Computed values

crystal	system	functional	Hirshfeld charge on Ge [e]	Hirshfeld charge on F [e]	Hirshfeld charge on each I atom [e]
gaseous GeFI2⁺	singlet, cation of: fluorodiiodogermyl radical	ωB97X-D3(BJ)	0.58	-0.15	0.28